compound; space group; functional; result
TiNbSi; Pnma; DFT-r2SCAN; "magnitude of the Nb quadrupole coupling constant 15.9 MHz; highest-frequency Nb NQR line 2.56 MHz; V_zz(Si) -2.71 ×10²¹ V/m²; EFG asymmetry (Si) 0.06"
MgGa12Al7; R-3; DFT-r2SCAN; worst-axis resistivity scaling figure of merit ρ_0 × λ 12.2 ×10⁻¹⁶ Ω m²
C18H46Cl2N2O2Si2; P-1; r²SCAN+rVV10; "average N Bader charge -1.13 e; average H Bader charge 0.06 e; average Si Bader charge 3.01 e; average C Bader charge -0.13 e; average O Bader charge -1.41 e; average Cl Bader charge -0.78 e"
C10H10CuN2O6P2; P-1; DFT-HSE06; largest sphere-integrated Cu moment magnitude 0.75 μB